We ran r2SCAN meta-GGA on BaSr₃Hf₂O₇S in Cmmm and found that its net magnetic moment μ is 0.00 μB per atom.